Simulation summary

At the r2SCAN ΔSCF on r2SCAN+rVV10 geometries level, a C atom (bonded to H, 2 C and Mg; C-C 1.41 to 1.42 Å, C-Mg 2.46 Å; one of 2 alike) of intact adsorbed MgCp2 on bare, unpassivated (0001) surface of the α polymorph of Al2O3 (surface concentration Γ = 0.73 nm⁻²) (remark: not checked against measurements; partly dissociated, with a bond stretched by over 18%) shows a shift in carbon 1s binding energy from that of carbon bonded to H, 2 C and Mg in gaseous bis(cyclopentadienyl)magnesium of -0.66 eV, an initial-state part of the C 1s shift (relative to C bonded to H, 2 C and Mg in gaseous MgCp2) of 0.22 eV and a final-state (screening) part of the C 1s shift (relative to C bonded to H, 2 C and Mg in gaseous MgCp2) of -0.88 eV.